Computed values

Calculations on orthorhombic Rb2Ni2PdS4 in Fmmm, orthorhombic with DFT (r2SCAN) yield a Rb 4p PDOS per atom integrated over occupied states of 6.0, a normalized first moment of the occupied Rb 4p projected density of states about the VBM of -11.50 eV, a Ni 3d PDOS per atom integrated over occupied states of 8.7, a normalized first moment of the occupied Ni 3d projected density of states about the VBM of -1.40 eV, a Pd 4d PDOS per atom integrated over occupied states of 8.9 and a normalized first moment of the occupied Pd 4d projected density of states about the VBM of -2.86 eV. Calculations on C-type InP3O9 with DFT (r2SCAN) yield an In 5s PDOS per atom integrated over occupied states of 0.5, a normalized first moment of the occupied In 5s projected density of states about the VBM of -6.54 eV, an In 5p PDOS per atom integrated over occupied states of 0.7, a normalized first moment of the occupied In 5p projected density of states about the VBM of -4.71 eV, a P 3p PDOS per atom integrated over occupied states of 1.1 and a normalized first moment of the occupied P 3p projected density of states about the VBM of -5.62 eV. With r2SCAN+U, we obtain for monoclinic NiAu2AlO6 in C2/c, monoclinic an O 2p PDOS per atom integrated over occupied states of 5.0 and a normalized first moment of the occupied O 2p projected density of states about the VBM of -3.51 eV. With r2SCAN+rVV10, we obtain for monoclinic Ba4SbBr3 in P2/c, monoclinic a Ba 5p PDOS per atom integrated over occupied states of 5.9, a mean energy of the filled barium 5p states measured from the Fermi level of -15.02 eV, a Sb 5s PDOS per atom integrated over occupied states of 1.8, a mean energy of the filled antimony 5s states measured from the Fermi level of -8.98 eV, a Sb 5p PDOS per atom integrated over occupied states of 5.0 and a mean energy of the filled antimony 5p states measured from the Fermi level of -2.21 eV. Calculations on monoclinic FrTa(AsO4)2 in C2/m, monoclinic with DFT (r2SCAN) yield an O 2p PDOS per atom integrated over occupied states of 5.0 and a normalized first moment of the occupied O 2p projected density of states about the VBM of -2.28 eV. With DFT (r2SCAN), we obtain for tetragonal CaCu4Al8 in I4/mmm, tetragonal a Cu 3d PDOS per atom integrated over occupied states of 9.7, a mean energy of the filled copper 3d states measured from the Fermi level of -4.29 eV, an Al 3p PDOS per atom integrated over occupied states of 2.4 and a mean energy of the filled aluminum 3p states measured from the Fermi level of -4.21 eV. With r2SCAN+rVV10, we obtain for triclinic C6H17GeN3S3 in P-1, triclinic a N 2p PDOS per atom integrated over occupied states of 3.5, a normalized first moment of the occupied N 2p projected density of states about the VBM of -6.93 eV, a H 1s PDOS per atom integrated over occupied states of 0.6, a normalized first moment of the occupied H 1s projected density of states about the VBM of -6.27 eV, a Ge 4s PDOS per atom integrated over occupied states of 1.2 and a normalized first moment of the occupied Ge 4s projected density of states about the VBM of -9.53 eV. Calculations on rhombohedral Y4Rh2Pd in R-3m, rhombohedral with DFT (r2SCAN) yield an Y 4d PDOS per atom integrated over occupied states of 2.0, a mean energy of the filled yttrium 4d states measured from the Fermi level of -2.19 eV, a Rh 4d PDOS per atom integrated over occupied states of 8.4, a mean energy of the filled rhodium 4d states measured from the Fermi level of -2.53 eV, a Pd 4d PDOS per atom integrated over occupied states of 9.3 and a mean energy of the filled palladium 4d states measured from the Fermi level of -3.63 eV. With r2SCAN+U, we obtain for La3CeO6 in R-3 a Ce 4f PDOS per atom integrated over occupied states of 1.2, a normalized first moment of the occupied Ce 4f projected density of states about the VBM of -0.58 eV, an O 2p PDOS per atom integrated over occupied states of 4.8 and a normalized first moment of the occupied O 2p projected density of states about the VBM of -4.37 eV. Calculations on orthorhombic Pt2Cu3Ga8 in Cmmm, orthorhombic with DFT (r2SCAN) yield a Ga 4p PDOS per atom integrated over occupied states of 2.2 and a mean energy of the filled gallium 4p states measured from the Fermi level of -4.09 eV. Calculations on rhombohedral LaMg2Ag2Sn2 in R-3m, rhombohedral with DFT (r2SCAN) yield a La 5d PDOS per atom integrated over occupied states of 2.3, a mean energy of the filled lanthanum 5d states measured from the Fermi level of -2.13 eV, a La 4f PDOS per atom integrated over occupied states of 0.1, a mean energy of the filled lanthanum 4f states measured from the Fermi level of -1.37 eV, an Ag 4d PDOS per atom integrated over occupied states of 9.8 and a mean energy of the filled silver 4d states measured from the Fermi level of -5.44 eV. With DFT (r2SCAN), we obtain for trigonal HfZrSbP in P-3m1, trigonal a Sb 5p PDOS per atom integrated over occupied states of 3.6, a mean energy of the filled antimony 5p states measured from the Fermi level of -3.02 eV, a P 3p PDOS per atom integrated over occupied states of 3.7 and a mean energy of the filled phosphorus 3p states measured from the Fermi level of -4.29 eV. Calculations on rhombohedral Ca2Pd6ZnB in R-3m, rhombohedral with DFT (r2SCAN) yield a Pd 4d PDOS per atom integrated over occupied states of 9.4, a mean energy of the filled palladium 4d states measured from the Fermi level of -2.92 eV, a Zn 3d PDOS per atom integrated over occupied states of 10, a mean energy of the filled zinc 3d states measured from the Fermi level of -7.21 eV, a B 2p PDOS per atom integrated over occupied states of 2.4 and a mean energy of the filled boron 2p states measured from the Fermi level of -4.71 eV. With r2SCAN+rVV10, we obtain for LiLaIn2Cl6 in C2/m a La 5d PDOS per atom integrated over occupied states of 1.6, a La 4f PDOS per atom integrated over occupied states of 0.2, a normalized first moment of the occupied La 4f projected density of states about the VBM of -1.93 eV, an In 5s PDOS per atom integrated over occupied states of 1.9, a normalized first moment of the occupied In 5s projected density of states about the VBM of -1.76 eV and an In 5p PDOS per atom integrated over occupied states of 0.7. Calculations on rhombohedral Sc4Pt2AuZn in R-3m, rhombohedral with DFT (r2SCAN) yield a Zn 3d PDOS per atom integrated over occupied states of 9.9 and a mean energy of the filled zinc 3d states measured from the Fermi level of -7.44 eV. Calculations on monoclinic Cs3Bi2PuTe6 in C2/m, monoclinic with r2SCAN+rVV10 yield a Pu 5f PDOS per atom integrated over occupied states of 5.3, a normalized first moment of the occupied Pu 5f projected density of states about the VBM of -0.55 eV, a Te 5s PDOS per atom integrated over occupied states of 1.8, a normalized first moment of the occupied Te 5s projected density of states about the VBM of -10.19 eV, a Te 5p PDOS per atom integrated over occupied states of 4.7 and a normalized first moment of the occupied Te 5p projected density of states about the VBM of -1.65 eV. Calculations on trigonal Ba3Sc2ZrO9 in P-3m1, trigonal with DFT (r2SCAN) yield a Ba 5p PDOS per atom integrated over occupied states of 5.9, a mean energy of the filled barium 5p states measured from the Fermi level of -10.44 eV, a Sc 3d PDOS per atom integrated over occupied states of 1.2, a mean energy of the filled scandium 3d states measured from the Fermi level of -2.11 eV, a Zr 4d PDOS per atom integrated over occupied states of 1.9 and a mean energy of the filled zirconium 4d states measured from the Fermi level of -2.55 eV. Calculations on tetragonal Ba4TiP4 in P42/nmc, tetragonal with r2SCAN+rVV10 yield a Ba 5p PDOS per atom integrated over occupied states of 6.0, a normalized first moment of the occupied Ba 5p projected density of states about the VBM of -13.13 eV, a Ti 3d PDOS per atom integrated over occupied states of 2.8, a normalized first moment of the occupied Ti 3d projected density of states about the VBM of -1.64 eV, a P 3p PDOS per atom integrated over occupied states of 4.6 and a normalized first moment of the occupied P 3p projected density of states about the VBM of -1.38 eV. With DFT (r2SCAN), we obtain for orthorhombic Gd2SiO4Te in Pbcm, orthorhombic an O 2p PDOS per atom integrated over occupied states of 5.0, a normalized first moment of the occupied O 2p projected density of states about the VBM of -5.27 eV, a Te 5s PDOS per atom integrated over occupied states of 1.7, a normalized first moment of the occupied Te 5s projected density of states about the VBM of -10.65 eV, a Te 5p PDOS per atom integrated over occupied states of 4.6 and a normalized first moment of the occupied Te 5p projected density of states about the VBM of -1.86 eV. Calculations on Ca6SbSe4 in Cmcm with r2SCAN+rVV10 yield a Sb 5s PDOS per atom integrated over occupied states of 1.8, a mean energy of the filled antimony 5s states measured from the Fermi level of -9.40 eV, a Sb 5p PDOS per atom integrated over occupied states of 5.0, a mean energy of the filled antimony 5p states measured from the Fermi level of -2.48 eV, a Se 4p PDOS per atom integrated over occupied states of 5.4 and a mean energy of the filled selenium 4p states measured from the Fermi level of -4.26 eV. Calculations on monoclinic Ag8In2Al in C2/m, monoclinic with DFT (r2SCAN) yield an Ag 4d PDOS per atom integrated over occupied states of 9.8, a mean energy of the filled silver 4d states measured from the Fermi level of -5.10 eV, an In 5s PDOS per atom integrated over occupied states of 1.4, a mean energy of the filled indium 5s states measured from the Fermi level of -5.75 eV, an In 5p PDOS per atom integrated over occupied states of 2.5 and a mean energy of the filled indium 5p states measured from the Fermi level of -3.04 eV. Calculations on orthorhombic GdAsS in Pnma, orthorhombic with DFT (r2SCAN) yield a Gd 5d PDOS per atom integrated over occupied states of 1.9, a Gd 4f PDOS per atom integrated over occupied states of 7.1, a mean energy of the filled gadolinium 4f states measured from the Fermi level of -5.29 eV, an As 4s PDOS per atom integrated over occupied states of 1.7, a mean energy of the filled arsenic 4s states measured from the Fermi level of -10.86 eV and an As 4p PDOS per atom integrated over occupied states of 3.4. With r2SCAN+rVV10, we obtain for orthorhombic CdGa2Cl4 in Pbam, orthorhombic a Cd 4d PDOS per atom integrated over occupied states of 10, a normalized first moment of the occupied Cd 4d projected density of states about the VBM of -7.81 eV, a Ga 4s PDOS per atom integrated over occupied states of 1.9, a normalized first moment of the occupied Ga 4s projected density of states about the VBM of -2.81 eV, a Ga 4p PDOS per atom integrated over occupied states of 0.9 and a Cl 3p PDOS per atom integrated over occupied states of 5.5. With DFT (r2SCAN), we obtain for orthorhombic MgZr2Zn2 in Cmmm, orthorhombic a Zr 4d PDOS per atom integrated over occupied states of 3.6, a mean energy of the filled zirconium 4d states measured from the Fermi level of -1.31 eV, a Zn 3d PDOS per atom integrated over occupied states of 9.9 and a mean energy of the filled zinc 3d states measured from the Fermi level of -7.15 eV. Calculations on UNi2Al3 in P6/mmm with DFT (r2SCAN) yield an Al 3p PDOS per atom integrated over occupied states of 2.3 and a mean energy of the filled aluminum 3p states measured from the Fermi level of -3.44 eV. Calculations on SrCo2Sb2 in I4/mmm with DFT (r2SCAN) yield a Co 3d PDOS per atom integrated over occupied states of 8.1, a mean energy of the filled cobalt 3d states measured from the Fermi level of -1.66 eV, a Sb 5s PDOS per atom integrated over occupied states of 1.7, a mean energy of the filled antimony 5s states measured from the Fermi level of -10.14 eV, a Sb 5p PDOS per atom integrated over occupied states of 3.9 and a mean energy of the filled antimony 5p states measured from the Fermi level of -3.66 eV. With DFT (r2SCAN), we obtain for monoclinic Ba2Fe2As2N in C2/m, monoclinic an As 4p PDOS per atom integrated over occupied states of 4.4, a normalized first moment of the occupied As 4p projected density of states about the VBM of -2.44 eV, a N 2p PDOS per atom integrated over occupied states of 4.4 and a normalized first moment of the occupied N 2p projected density of states about the VBM of -3.30 eV. With DFT (r2SCAN), we obtain for YbFeNiGe2 in I-4m2 an Yb 5d PDOS per atom integrated over occupied states of 2.0, a mean energy of the filled ytterbium 5d states measured from the Fermi level of -4.10 eV, an Yb 4f PDOS per atom integrated over occupied states of 13.7, a mean energy of the filled ytterbium 4f states measured from the Fermi level of -0.32 eV, a Fe 3d PDOS per atom integrated over occupied states of 6.7 and a mean energy of the filled iron 3d states measured from the Fermi level of -2.61 eV. With DFT (r2SCAN), we obtain for orthorhombic Fe2Rh5Al in Pbam, orthorhombic a Fe 3d PDOS per atom integrated over occupied states of 6.4, a mean energy of the filled iron 3d states measured from the Fermi level of -3.65 eV, a Rh 4d PDOS per atom integrated over occupied states of 8.4, a mean energy of the filled rhodium 4d states measured from the Fermi level of -2.67 eV, an Al 3p PDOS per atom integrated over occupied states of 2.2 and a mean energy of the filled aluminum 3p states measured from the Fermi level of -3.83 eV. Calculations on rhombohedral Ti6VIn in R-3m, rhombohedral with DFT (r2SCAN) yield a Ti 3d PDOS per atom integrated over occupied states of 2.9, a mean energy of the filled titanium 3d states measured from the Fermi level of -1.35 eV, a V 3d PDOS per atom integrated over occupied states of 3.8, a mean energy of the filled vanadium 3d states measured from the Fermi level of -1.50 eV, an In 5s PDOS per atom integrated over occupied states of 1.2 and a mean energy of the filled indium 5s states measured from the Fermi level of -6.40 eV. Calculations on orthorhombic La2AlGe in Amm2, orthorhombic with DFT (r2SCAN) yield a La 5d PDOS per atom integrated over occupied states of 2.1, a mean energy of the filled lanthanum 5d states measured from the Fermi level of -1.53 eV, a La 4f PDOS per atom integrated over occupied states of 0.1, a mean energy of the filled lanthanum 4f states measured from the Fermi level of -1.27 eV, an Al 3p PDOS per atom integrated over occupied states of 2.0 and a mean energy of the filled aluminum 3p states measured from the Fermi level of -1.82 eV. With DFT (r2SCAN), we obtain for IrPtGe6S2 in P-1 a Ge 4p PDOS per atom integrated over occupied states of 2.4, a mean energy of the filled germanium 4p states measured from the Fermi level of -3.75 eV, a S 3p PDOS per atom integrated over occupied states of 4.4 and a mean energy of the filled sulfur 3p states measured from the Fermi level of -4.24 eV.